Calculated properties

| Compound | Space group | System | Functional | Remark | Theoretical energy gap [eV] |
|---|---|---|---|---|---|
| Ag-Sn compound Ag3Sn4 | C2/m, #12 | - | HSE12s | - | 0.0 |
| Ti2Ni | - | (101) film, about 14 Å thick ({310} on the underlying cubic axes) | hybrid DFT (HSE06) | - | 0.0 |
| BeGeLi2Se4 | I-4, #82 | - | HSE03 | - | 2.7 |
| dihafnium sulfide (11-20) | P-3m1, #164 | thickness t = 5.1 Å | HISS+SOC | - | 0.0 |
| aluminium diboride (10-11) | P6/mmm, #191 | thickness t = 10.2 Å | hybrid DFT (HSE06) | - | 0.0 |
| Ti3Te (titanium telluride) | - | thin film exposing the (111) face, roughly 7 angstroms thick | hybrid DFT (HSE06) | - | 0.0 |
| Sr2FeAuO6 (strontium iron gold oxide) | R-3, #148 | (11-20)-oriented surface, thickness t = 8.4 Å | DFT (r2SCAN) | not the ground state | 0.0 |
| SrAg5In | I-4m2 | (100) surface, 10.8 Å film | r2SCAN+D4 | - | 0.0 |
| CrRh2 | P63/mmc | (0001) surface, 12.7 Å film | DFT (r2SCAN) | - | 0.0 |
| AsIn3P2 | P6_3mc, #186 | - | HSEsol | - | 0.9 |
| BeSnSb2 (beryllium tin antimonide) | - | thin film exposing the (110) face, around 11 Å in thickness, indices relative to the ordered structure's axes, outermost Sb exchanged for As | HISS | - | 0.6 |
| SrAg2Si2 (strontium silver silicide) | Fmmm, #69 | - | DFT (r2SCAN) | - | 0.0 |
| Mn-Fe compound MnFe | P-6m2, #187 | (11-20)-oriented surface, thickness t = 4.9 Å | PBEsol+DMFT | - | 0.0 |
| BaAl2Si2 | I4/mmm | (101) surface, 16.0 Å film | SOGGA | - | 0.0 |
| Ti-Ag compound TiAg4 | I4/m, #87 | (1 0 0)-oriented surface, thickness t = 6.4 Å | HSEsol | - | 0.0 |
| TiSn2S2Se4 | C2/m | sheet, 2 layers | mBEEF | - | 0.3 |
| CeCuOS (1 0 0) | P4/nmm, #129 | thickness t = 5.8 Å | DFT (r2SCAN) | - | 0.0 |
| FeCr2Se4 (iron chromium selenide) | C2/m, #12 | - | HSEsol | - | 0.7 |
| CoCu2 | P-6m2 | (11-20) surface, 6.2 Å film | HSEsol | - | 0.0 |
| SrO2 | I4/mmm | - | DD-r2SCANH | - | 6.4 |
| K2HgTe2 (potassium mercury telluride) | C2/m, #12 | (0 0 1)-oriented surface, thickness t = 8.4 Å | HISS | - | 2.9 |
| Ca2SnSb2 (calcium tin antimonide) | C2/m, #12 | - | DFT-PBEsol | - | 0.0 |
| LiO6Si2Ti | C2/c, #15 | - | hybrid DFT (HSE06) | - | 3.0 |
| InAl4As2Sb3 | Cm | - | HSE12 | - | 1.7 |
| NaF3 (sodium fluoride) | R-3m, #166 | (11-20)-oriented surface, thickness t = 7.4 Å | HSE12 | - | 4.8 |
| ordered Mg2.5Zn0.5Ga2 | P4/mmm, #123 | - | HISS | - | 0.0 |
| I6SeSr6Te2 | C2/m, #12 | - | vdW-DF-cx | - | 2.8 |
| ordered Ba1.5Sr1.5Mg (0 1 0) | Immm, #71 | thickness t = 8.9 Å | DFT-PBEsol | - | 0.0 |
| KAuBr3 (potassium gold bromide) | C2/m, #12 | (1 0 0)-oriented surface, thickness t = 5.4 Å | optB88-vdW | - | 0.6 |
| Sr3CaCu2Sb2 (strontium calcium copper antimonide) | P-4m2, #115 | - | HSE12s | - | 0.3 |
| magnesium pyrovanadate | C2/m, #12 | - | hybrid DFT (HSE06) | - | 4.2 |
| YPt2Cu2 | I4/mmm | (100) surface, 5.6 Å film | DFT (r2SCAN) | - | 0.0 |